According to rev-vdW-DF2 on r2SCAN+rVV10 geometries, the reaction Si-O + H2O → Si-OH + H-O of one molecule with one Si-O bond in SiO2 (amorphous, densified) (lowest identified by screening such bonds) (remark: barely checked against measurements; the glass is a bond-switching model; probably about 0.2 eV too low, to judge by coupled cluster on molecules) has a transition-state energy (relative to the free gas and the empty glass) of 0.20 eV.